Calculated properties

Q: What does transition-state theory on r²SCAN+rVV10 (no better than guessing on published processes) give for the initial uptake of MoCl5 after the inhibitor acetylacetone (enol) (100 Pa; a layer with a one-molecule gap in each cell wherever it stays) on bare C54-TiSi$_{2}$(001) surface relative to amorphous SiO$_{2}$ (OH density 4.1 nm⁻²) (10 Pa precursor partial pressure) (remark: this method missed its lab check on sticking probabilities; first steps on ideal surfaces, not a film's selectivity; one patch of a glass that a learned potential made; the slab has a lower form; this approach missed its lab check on selectivity; uptake on SiO2 may be too low; uptake on TiSi2(001) may be too high)?
A: The log10 of the uptake rate on TiSi$_{2}$(001) over that on SiO$_{2}$ at 250 °C is 1.0, the log10 of the uptake rate on TiSi$_{2}$(001) over that on SiO$_{2}$ at 400 °C is 1.8 and the log10 of the uptake rate on TiSi$_{2}$(001) over that on SiO$_{2}$ at 550 °C is 2.2.

Q: What does r²SCAN give for an O atom (neighbours Ga at 1.87 Å (which has 4 O), Ga at 1.88 Å (4 O), Zn at 2.01 Å (5 O); H at 2.16 Å; 2.16 Å from the defect) at interstitial H (charge 0; as H on metal; nearest metals Zn at 1.9 Å, Ga at 1.9 Å, Ga at 2.2 Å, Ga at 2.9 Å and Zn at 2.9 Å) in amorphous Ga-Zn oxide (Ga:Zn = 5:1) (remark: a learned potential made the glass; this form is never the stable one in HSE06)?
A: The l = 0 component of the spin population in the atom's PAW augmentation sphere is 0.003 electrons and the p contribution to the atom's net spin in its projector augmented-wave (PAW) sphere is 0.083 electrons.

Q: What does ωB97M-V//ωB97X-D3(BJ) give for the gas-phase ion-pair formation e⁻ + Co(allyl)(CO)3 → Co(CO)3⁺ + allyl⁻ + e⁻ (remark: not checked against measurements; far from the other functionals; the double hybrid and the other functionals disagree)?
A: The E$_{th}$ (thermochemical, 0 K) is 8.49 eV.

Task: estimate the RPA@PBEsol//r²SCAN+rVV10 result for the reaction HCl(g) → HCl(surface, split or whole) on otherwise bare Y$_{2}$O$_{3}$(111) slab in the bixbyite structure carrying 9.3 adsorbed HCl per nm² (1.94 nm² slab cell) (remark: not checked against measurements; a rebuilt layer, which a real surface needn't reach).
Answer: ΔE$_{r}$ averaged over coverage from 0 to this value -1.57 eV

Q: What does optB88-vdW//rev-vdW-DF2 give for the reaction CH3NH* → CH3* + NH* on Si-terminated NbSi2(10-12) (remark: not checked against measurements; the surface itself rearranges)?
A: The energy change of the surface reaction, each species adsorbed on its own is -0.74 eV.

Q: What does a collision-limit estimate on ωB97M-V//PBE0-D3(BJ) give for the gas-phase reaction InH2Br → InH2 + Br (remark: not checked against measurements)?
A: The upper-bound log10 k(p→∞) at 200 °C, with k in s⁻¹ is -22.9, the upper-bound log10 k(p→∞) at 300 °C, with k in s⁻¹ is -16.1 and the upper-bound log10 k(p→∞) at 400 °C, with k in s⁻¹ is -11.4.

Q: What does HSE06 on r²SCAN+rVV10 geometries give for Lu/Nb co-substituted Pca2₁ HfO$_{2}$ (Lu on 12.5% of cation sites, Nb on 12.5% of cation sites) (zero stress, single Hf$_{24}$Lu$_{4}$Nb$_{4}$O$_{64}$ SQS, homogeneous polarization switching via Pbcm, O ions crossing the cation planes)?
A: The computed electronic band gap (at the transition state) is 4.53 eV.

Q: What does PBEsol ΔSCF on r²SCAN+rVV10 geometries give for a surface Al atom (bonded to 3 O, and to As of the adsorbate; 0.2 Å above the adsorbate-free surface's top heavy atom) beside intact adsorbed AsH3 on bare α-Al2O3(0001) (coverage 0.73 per nm²) (remark: its lab check passed, but had no case like this)?
A: The Al 2p3/2 BE shift from the substrate signal is -0.07 eV.

Task: estimate the r²SCAN+rVV10 result for one NH3 molecule in SiO$_{2}$ with an amorphous structure (guest at the saddle point in one glass model's migration bottleneck, inside a ring with 9 Si and 9 O members, centred 2.48 Å from the nearest atom before gas insertion, tightest contact H to O 2.27 Å) (remark: a learned potential made the glass).
Answer: highest harmonic vibrational wavenumber of the guest in the rigid glass 3590 cm-1, 2nd highest guest harmonic frequency in the frozen-host approximation 3570 cm-1, harmonic wavenumber ν̃ of the 3rd highest guest mode in a rigid glass matrix 3450 cm-1, guest harm. vib. freq. (4th highest, glass fixed) 1650 cm-1, guest harm. vib. freq. (5th highest, glass fixed) 1640 cm-1 and guest harm. vib. freq. (6th highest, glass fixed) 1080 cm-1

Q: What does ωB97M-V//PBE0-D3(BJ) give for the gas-phase reaction WO2Cl → WO2 + Cl (remark: spin-contaminated)?
A: The reaction enthalpy at 298 K is 470.2 kJ mol⁻¹.

Task: estimate the B2GP-PLYP-D3(BJ)//ωB97X-D3(BJ) result for bond scission in a free Rh(N$_{2}$) molecule yielding Rh and N$_{2}$ (remark: not checked against measurements; a ground state's spin is unsure; an atom's spin-orbit lowering may be too small).
Answer: bond strength (BDE, 0 K) 0.99 eV

Q: What does ωB97M-V//ωB97X-D3(BJ) give for electron-impact ion-pair formation from gas-phase InCl$_{3}$ giving InCl$_{2}$⁺ and Cl⁻ (remark: not checked against measurements)?
A: The E$_{th}$ (thermochemical, 0 K) is 8.20 eV.

Q: What does one-shot HSE06 on r²SCAN+rVV10 orbitals and geometries give for a vacuum-separated HfO$_{2}$ ($\bar{1}$01) slab containing 12 cation layers and constructed from the monoclinic structure (space group P21/c) (clean slab) (remark: this method missed its lab check; the k-mesh can miss a band edge)?
A: The ionization energy from the bulk VBM averaged over both surfaces is 7.73 eV.

Q: What does PBE0-D3(BJ)//ωB97X-D3(BJ) give for the gas-phase dissociative ionization e⁻ + B(vinyl)3 → B(vinyl)2⁺ + C2H3 + 2 e⁻ (remark: not checked against measurements)?
A: The E$_{th}$ (thermochemical, 0 K) is 10.78 eV.

Q: What does r²SCAN give for polar Pca2₁ HfO$_{2}$ containing Al on 6.25% of cation sites together with compensating O-site vacancies on 1.56% of O sites ((001) film, 0% biaxial strain, Hf$_{30}$Al$_{2}$O$_{63}$ SQS cell, homogeneous polarization switching with polar and spacer layers interchanged) (remark: not checked against measurements)?
A: The ΔE$_{sw}$ (switching barrier) is 44.5 meV per formula unit, the ΔE between final and initial polarization states, E$_{final}$ − E$_{initial}$, with dopants kept on their original sites is 20.1 meV per formula unit and the c-axis spontaneous polarization, half the polarization change on switching is 41.1 μC cm⁻².

Q: What does dielectric-dependent range-separated hybrid r²SCAN give for Nb on Mo's site in free-standing monolayer MoS2 (2H) under 2% biaxial compression (remark: such values missed their lab check)?
A: The transition level ε(0/-) measured from the VBM is 0.91 eV, the transition level ε(0/-) measured down from the CBM is 2.11 eV and the position of the 0/-1 defect transition level relative to E$_{vac}$ is -5.67 eV.